DFT results

With r2SCAN+rVV10, we obtain for CdAlSbTe (Pca2₁) an incompressibility of 48 GPa.
Calculations on Ca₄Au₃Bi (Pmm2) with r2SCAN+rVV10 yield an incompressibility of 49 GPa.